## HgPbGe4Se4Te2 (space group Cm)
DFT-PBEsol results
V/N: 24.4 A^3/atom

## K2BaSnI6 (space group R3)
DFT-r2SCAN results
calculated max. energy gap near E_F: 3.219 eV
calculated E_LUMO − E_HOMO: 3.219 eV

## Ba3Sr2Pt (space group Immm, No. 71)
DFT-HSE06 results
DOS near E_F (about ±0.2 eV): 0.845 states/eV per atom

## Ba2EuCu6Al3 (space group C2/m, No. 12)
HISS results
magnetization M: 0.68 μB/atom

## Cs2CuBrCl6 (space group I4/mmm), (100) surface, 11.2 Å film
SG4 results
EA: 5.89 eV

## Rh2Ga5 (space group P-1, No. 2), B_i[0] defect, 28-atom supercell
r2SCAN+SOC results
DOS near E_F (about ±0.4 eV): 0.249 states/eV per atom

## NiS2, Ir_Ni defect in a sheet, 1 of 8 replaced
DFT-r2SCAN results
ΔE_sub: 1.14 eV

## τ-MnAl (space group P4/mmm), Co substituting for Mn, 1 in 16
DFT-r2SCAN results
remark: doubtful: the cells may be in different spin or electronic states, so their differences needn't come from the stated change
DOS near E_F (about ±0.4 eV): 0.532 states/eV per atom
spin polarisation in the vicinity of the Fermi level: -39.35 %
total spin moment m_s of the cell: 39.65 μB
largest atomic spin magnetic moment: 2.953 μB

## Cs2ReFBr5(100) (space group I4mm, No. 107), film thickness 3.7 Å
DFT-PBEsol results
remark: not the ground state
largest atomic spin magnetic moment: 1.504 μB

## MgZr3 (space group Pmmn, No. 59), Mg_i[0] defect, 32-atom supercell
HISS results
DOS near E_F (about ±0.4 eV): 0.674 states/eV per atom

## FeRh2Al3 (space group P4/mmm), (101) surface, 8.3 Å film
DFT-r2SCAN results
magnetization M: 0.20 μB/atom

## Sr2Ag3GaAl4 (space group P-4m2, No. 115)
SG4 results
DOS near E_F (about ±0.4 eV): 0.465 states/eV per atom

## A-site-ordered spinel CuInCr4S8, Sn_Cr defect, 1 of 8 replaced
DFT-PBEsol results
DOS near E_F (about ±0.4 eV): 0.139 states/eV per atom
spin polarisation in the vicinity of the Fermi level: -31.74 %
total spin moment m_s of the cell: 20 μB
largest atomic spin magnetic moment: 2.747 μB

## TaMo5(10-10) (space group P-3m1, No. 164), film thickness 3.9 Å
HSEsol+SOC results
DOS near E_F (about ±0.2 eV): 0.765 states/eV per atom

## Ba3Rh2BiO9 (space group P-3m1, No. 164), C_i[0] defect, 30-atom supercell
rSCAN results
total spin moment m_s of the cell: 2 μB
largest atomic spin magnetic moment: 0.670 μB

## TiVWFe5Co4 (space group P1, No. 1)
DFT-r2SCAN results
remark: doubtful: it includes the strain energy of another functional's geometry
formation energy from the elements: 0.11 eV atom⁻¹

## ordered LaIn0.5Ga0.5 (space group P4/mmm, No. 123)
DFT (LDA) results
DOS near E_F (about ±0.2 eV): 0.668 states/eV per atom
average band velocity magnitude at E_F: 3.206 10⁵ m/s

## Cd2Zn4SSe5 (space group Cm, No. 8), Hg_Zn defect (site 4 of 4), 1 of 12 replaced
DFT-PBEsol results
ΔE_sub: 1.05 eV

## CdNb2O6 (space group C2/m, No. 12)
DFT-r2SCAN results
harmonic mean of the directional hole effective masses: 1.213 m₀
Hill-averaged shear modulus G_H: 49.31 GPa
VRH Young's modulus: 129.5 GPa
Poisson's ratio ν_H in the Hill approximation: 0.313
v_L (polycrystal): 5.780 km/s
transverse acoustic velocity v_T in polycrystalline form: 3.014 km/s

## Sc9HfAl2 (space group P4/mmm, No. 123), Al_i[0] defect, 24-atom supercell
MVS results
DOS near E_F (about ±0.4 eV): 1.084 states/eV per atom

## In2Ga5GeP2Sb6 (space group Cm), middle pair
DFT-HSE06 results
DOS near E_F (about ±0.4 eV): 0.035 states/eV per atom

## ordered SnSe0.875S0.125 (space group P1, No. 1)
PET-OMAD-S (machine-learned potential) results
remark: doubtful: it includes the strain energy of another functional's geometry
mixing enthalpy with respect to Cmc21 SnS and Cmc21 SnSe: 2.018 meV per atom

## Sn3Ge5SeTe7 (space group P1, No. 1), Ga_Ge defect (site 5 of 5), 1 of 10 replaced
PET-OMat-S (machine-learned potential) results
ΔE_sub: -0.26 eV

## Si2C (space group P2/m)
DFT-r2SCAN results
length of lattice vector a: 4.608 angstrom
lattice parameter b: 3.117 angstrom
c lattice constant: 10.72 angstrom
volumetric mass density: 2.941 g cm⁻³
average nearest-neighbor distance: 1.927 angstrom
β angle of the conventional unit cell: 90.97 deg

## ZnSnPAs (space group I212121), Se substituting for As, 1 in 8
DFT-PBEsol results
calculated max. energy gap near E_F: 0.211 eV
calculated E_LUMO − E_HOMO: 0.000 eV

## Pd3Au2In2Sn (space group R3m), Pt substituting for Pd (next to 4 Au, 4 In and 3 Pd), 8.33% Pt
DFT-HSE06 results
DOS near E_F (about ±0.4 eV): 0.275 states/eV per atom

## Au3Sn2(010) (space group Fdd2, No. 43), film thickness 3.5 Å
DFT-r2SCAN results
DOS near E_F (about ±0.2 eV): 0.484 states/eV per atom

## BeCdSe2(100) (space group Pmn21, No. 31), film thickness 7.8 Å
DFT-HSE06 results
EA: 3.38 eV

## GaAl5P4As2 (space group P3m1, No. 156), V_P[0] defect (site 4 of 4), 36-atom supercell
BEEF-vdW results
largest atomic spin magnetic moment: 0.066 μB

## TiNi4P2 (space group P42/mnm), Te substituting for P, 1 in 8
DFT-HSE06 results
DOS near E_F (about ±0.4 eV): 0.513 states/eV per atom

## Sc2GaAl2N5 (space group Imm2, No. 44)
DFT (LDA) results
calculated max. energy gap near E_F: 2.312 eV
calculated E_LUMO − E_HOMO: 2.312 eV

## HfVO4(100) (space group Pmmm, No. 47), film thickness 7.7 Å
DFT-r2SCAN results
DOS near E_F (about ±0.2 eV): 0.128 states/eV per atom
spin polarisation in the vicinity of the Fermi level: 100 %
largest atomic spin magnetic moment: 1.094 μB